PET-OMAD-S (machine-learned potential) run on orthorhombic Pb₂Sn₂SeTe₃ [Cmmm, orthorhombic] (remark: without LO-TO splitting) finished: maximum zone-center phonon frequency (no LO-TO splitting) = 117 1/cm
DFT-LDA run on rhombohedral GaCo₂La₂ [R-3m, rhombohedral] finished: density of states within about 0.2 eV of the Fermi energy = 1.275 states/eV per atom
BEEF-vdW run on orthorhombic Ga₂Cu₃Ni₃ [Pmmm, orthorhombic] finished: E_form = -0.2 eV per atom
PET-OMat-S+D3(BJ) (machine-learned potential) run on monoclinic Cd₃PbS₄ [Pm, monoclinic] finished: E_form = -0.6 eV per atom
AM05 run on KLa2MnO5 [Immm], spins parallel finished: density of states within about 0.4 eV of the Fermi energy = 0.191 states/eV per atom, near-EF spin polarization = 85.80 %, largest on-site spin moment = 3.601 μB
SevenNet-l3i5 (machine-learned potential) run on orthorhombic HgAg₂Yb₃Ge₃ [Ima2, orthorhombic] finished: transverse elastic wave velocity in the polycrystal = 1.590 km/s, Debye temperature from elastic constants = 189.1 K
HSE run on monoclinic AlIn₄N₃As₂ [Cm, monoclinic], +2% [010] uniaxial strain, lateral dimensions fixed finished: density of states within about 0.2 eV of the Fermi energy = 0.041 states/eV per atom, strain energy = 3.808 meV/atom, stress along the uniaxial loading direction (positive for tension) = 3.330 GPa
r2SCAN+SOC run on trigonal Ni₂PtRu₆ [P-3m1, trigonal] finished: density of states within about 0.2 eV of the Fermi energy = 1.234 states/eV per atom
HSE06+D3 run on C2H8N2 [P21/c] finished: calculated band gap = 5.8 eV
AM05 run on tetragonal Cd₃BeS₄ [I-42m, tetragonal], +2% [110] uniaxial strain, lateral dimensions fixed finished: electron band mass = 0.18 m_e
HSE run on Mn2Ag2AsS6 [C2/c] (remark: doubtful: it includes the strain energy of another functional's geometry) finished: configurational energy relative to the ordered C2/m structure containing 67% unlike pairs = -18.51 meV/atom
rev-vdW-DF2 run on hexagonal B₂Cl₃I₃ [P-6, hexagonal], under 0.5 GPa finished: cell volume per atom = 32 A^3/atom
r²SCAN run on monoclinic NiPdGe₂ [P2₁/m, monoclinic], under 12 GPa finished: cell volume per atom = 14 A^3/atom
DFT-LDA run on orthorhombic SnPbTe₂ [Amm2, orthorhombic] (remark: doubtful: the gap is so narrow that the bands may be crossed or inverted) finished: calculated band gap = 0.0 eV
PBEsol+SOC run on hexagonal Na₂Hg₂GeSn [P-6m2, hexagonal] finished: E_form = -0.2 eV per atom
optB88-vdW run on tetragonal Sb₂InSn [P4/mmm, tetragonal], under biaxial strain of -1% in the (001) plane (remark: doubtful) finished: strain energy = 2.151 meV/atom
r²SCAN run on PdAuAg2Sn6 [P2], -1.6% uniaxial strain along [100] finished: cell volume per atom = 23 A^3/atom
PET-OMAD-S (machine-learned potential) run on rhombohedral In₄Rh₂IrBa [R-3m, rhombohedral], under biaxial strain of +4.5% in the (11-20) plane finished: strain energy = 27.95 meV/atom, avg. in-plane stress (+ = tension) = 3.999 GPa
rVV10 run on Mn2CoGe [P4/mmm], -3% biaxial strain in the (001) plane finished: density of states within about 0.2 eV of the Fermi energy = 0.906 states/eV per atom, average Fermi velocity = 2.173 10⁵ m/s, near-EF spin polarization = -22.19 %, largest on-site spin moment = 2.120 μB, magnetocrystalline anisotropy energy (positive for an easy axis) = 0.058 meV/atom, MAE per unit volume (positive for easy-axis anisotropy) = 0.788 MJ/m³
DFT-LDA run on GeF4 [I-43m], at 3 GPa finished: photon energy at which the absorption coefficient reaches 10 μm⁻¹ = 5.314 eV, reflectance R at λ = 589 nm = 4.856 %, 589 nm refractive index = 1.565, extinction coefficient k at 589 nm = 0.000, 193 nm refractive index = 1.712, extinction coefficient k at 193 nm = 0.328
EAM (force field) run on rhombohedral CuAg₆ [R-3, rhombohedral] finished: shear modulus (VRH average) = 33.76 GPa, Hill-averaged Young's modulus = 92.14 GPa, elastic stiffness constant C11 = 171.5 GPa, elastic stiffness constant C12 = 90.49 GPa, elastic stiffness constant C13 = 78.45 GPa, elastic stiffness constant C33 = 182.1 GPa
rSCAN run on tetragonal Co₂PdGe₂ [P4/mbm, tetragonal] finished: calculated band gap = 0.0 eV
PET-OMat-S+D3(BJ) (machine-learned potential) run on rhombohedral AlGa₄BN₆ [R3, rhombohedral] finished: shear modulus (VRH average) = 129.6 GPa, Hill-averaged Young's modulus = 319.6 GPa, elastic stiffness constant C11 = 386.1 GPa, elastic stiffness constant C12 = 128.3 GPa, elastic stiffness constant C13 = 90.24 GPa, elastic stiffness constant C33 = 405.5 GPa
BEEF-vdW run on tetragonal Sn₂Ni₂PdRh [P4mm, tetragonal] finished: E_form = -0.3 eV per atom